First-principles data

AgNiBr4 (space group P2/m) / r2SCAN+U+rVV10 / bare plasma frequency ω$_{pl}$ 1.70 eV / root-mean-square Fermi velocity 2.55 ×10⁵ m/s / ρλ 47.3 ×10⁻¹⁶ Ω m² / min. plasma freq. 1.31 eV / max. plasma freq. 2.14 eV / ρλ product along the best axis 32.1 ×10⁻¹⁶ Ω m²
cesium zirconium antimonide Cs$_2$ZrSb$_2$ (space group Ibam) / r2SCAN+rVV10 / m$_e$* (DOS) 4.2 m_e / effective density of states for electrons at T = 300 K 2.2e+20 cm⁻³ / energy distance from the lowest conduction band to the next 0.00 eV / hole effective mass 0.38 m_e / hole density-of-states effective mass 0.69 m_e / N$_V$ (300 K) 1.4e+19 cm⁻³
zirconium copper arsenide Zr$_2$CuAs (space group P2$_1$/m) / r2SCAN / ΔH$_f$ -0.81 eV per atom
CoIn2Se4 (space group I-42m) / r2SCAN+rVV10 / convex hull distance ΔE$_{hull}$ 0.0 meV/atom / cohesive energy (E$_{coh}$) 3.58 eV per atom / theoretical density 5.37 g/cm^3
Sc-Mg-Pd-Ga compound ScMgPdGa (space group F$\bar{4}$3m) / r2SCAN / C$_{11}$ 115 GPa / C$_{12}$ 82.6 GPa / C$_{44}$ 60.2 GPa
Fe-Pt-Cu compound Fe$_2$Pt$_9$Cu (space group P4/mmm) / r2SCAN / size of the spin moment per iron atom with spin-orbit interaction included 3.54 Bohr magnetons / total spin moment M$_{spin}$ with spin–orbit coupling (SOC) 9.09 μB per formula unit
HfCu4Zn4 (space group I4/mmm) / r2SCAN / hafnium 5d occupation number per atom 3.7 / hafnium 5d band centre (filled states only, Fermi level at zero) -2.50 eV / copper 3d occupation number per atom 9.7 / copper 3d band centre (filled states only, Fermi level at zero) -3.38 eV / zinc 3d occupation number per atom 10 / zinc 3d band centre (filled states only, Fermi level at zero) -7.67 eV
C8H7CoN3O2S2 (space group P-1) / r2SCAN+rVV10 / effective electron mass m*$_e$ (∥ [1$\bar{1}$0]) 29 m_e